DFT results

Within PBEsol+DMFT, Ca1 Ir2 Nb1 Zn1 (F222) is found to have a maximum long-time d-shell magnetic moment in the paramagnetic phase of 0.096 μB, an instantaneous d-shell moment (maximum over sites) of 1.735 μB and a quasiparticle mass enhancement factor m*/mb of 1.049.
half-Heusler HfRuSb was studied in LDA (remark: doubtful: it includes the strain energy of another functional's geometry), where its ΔEf equals -0.52 eV atom⁻¹.